Computed values

## initially clean Mo(100) with 1.3 S atoms added per nm², recoil ejection of S from the surface, kick along the outward normal to the S atom, which has 5 S-Mo bonds to the surface and is outermost, 0.79 nm² cell at 0 K, one trajectory after a recoil of 7.391 eV
r²SCAN molecular dynamics results
displacement of S along the outward surface normal after 8.2 fs: 0.53 angstrom
displacement of S along the outward surface normal after 17.5 fs: 1.07 angstrom
displacement of S along the outward surface normal after 26.94 fs: 1.51 angstrom
displacement of S along the outward surface normal after 41.97 fs: 2.03 angstrom
displacement of S along the outward surface normal after 62.26 fs: 2.56 angstrom
displacement of S along the outward surface normal after 87.19 fs: 3.07 angstrom

## hydroxylated α-Al2O3(0001) surface with 15.3 bridging OH groups per nm², gain peak (mostly the O-H stretch of hydrogen-bonded OH bonded to two Al; the higher in wavenumber of 2 such) in the infrared difference spectrum (after less before, reacting groups only, field normal to the surface, 20 cm-1 line width) of the step O-H* + SiPh(OMe)3 → O-SiPh(OMe)2* + MeOH, 1.4 nm² cell
r²SCAN+rVV10 results
remark: such values missed their lab check in r2SCAN+rVV10; the product may have lower forms
harmonic vibrational wavenumber ν̃: 3772 1/cm

## OH-terminated α-cristobalite SiO2(101) bearing 4.9 single Si–OH groups per square nanometer, C atom (in C8H17N2Ni; bonded to 3 H and C; 1.1 Å above the adsorbate-free surface's top heavy atom) of the adsorbed product of the step O-H* + Ni(iPr-amd)2 → O-Ni(iPr-amd)* + HiPr-amd (iPr-amd = N,N'-diisopropylacetamidinato), coverage 0.61 per nm²
PBEsol ΔSCF on r²SCAN+rVV10 geometries results
remark: not checked against measurements; the product may have lower forms
C 1s CLS relative to C coordinated to 4 H in an isolated CH4 molecule: -0.97 eV

## zinc-blende GeSi in F-43m, Ca on Si's site, ordered model, charge -2, Ca relaxed off the site
PBEsol (partly with r²SCAN force constants) + T-matrix results
remark: not checked against measurements; from a small supercell, whose images affect the defect strongly; the real, disordered material conducts heat much less well; rough, as an atom is too loosely held to be harmonic
ν_res, lowest resonant scattering frequency of phonons, sharp or broad, from phase shifts: 1.5 THz